Calculated properties

Ba2CaB2S6 in C2/m / DFT (r2SCAN) / electron density-of-states effective mass 1.1 m_e / effective DOS N_c (T = 300 K) 3e+19 cm⁻³ / energy separation to the next conduction band 0.55 eV / hole mass 0.90 m_e / DOS effective mass m*_DOS (holes) 2.7 m_e / effective valence band density of states (300 K) 1.1e+20 cm⁻³
YMg2Zn in Cmcm / DFT (r2SCAN) / CIE L* 90 / a* (CIELAB colour) -6 / b* 8 / CIELAB chroma C* 10
Ti2NiPdAu2Al2 in P-4m2 / DFT (r2SCAN) / CIE L* 71 / a* (CIELAB colour) 2 / b* -6 / CIELAB chroma C* 6
Rb2GeOSeS in #12 / r2SCAN+rVV10 / CBM effective mass 0.41 m_e
RbKCdPb intermetallic in #40 / DFT (r2SCAN) / shortest Cd–Pb distance 2.85 angstrom / shortest K–Pb distance 3.82 angstrom / shortest Rb–Pb distance 3.85 angstrom
Ni9SnSi2 in P4/mmm / DFT (r2SCAN) (remark: metallic, and in good metals electrons carry most of the heat) / K/G 2.11 / v_l 6.38 km/s / transverse acoustic velocity 3.44 km/s / mean sound velocity v_m 3.84 km/s / Debye characteristic temperature 512 K / κ_min 1.5 W/(m·K)
Mg2Pd9Sn in P4/mmm / DFT (r2SCAN) / occupation n_4d per Pd atom 9.4 / band center ε_4d − E_F of occupied Pd states -2.58 eV / occupation n_5s per Sn atom 1.4 / band center ε_5s − E_F of occupied Sn states -7.48 eV / occupation n_5p per Sn atom 2.4 / band center ε_5p − E_F of occupied Sn states -4.26 eV
rubidium sodium osmium oxide (Rb3Na2OsO6) in #12 / DFT (r2SCAN) / cohesion energy calculated with SO coupling 3.94 eV atom⁻¹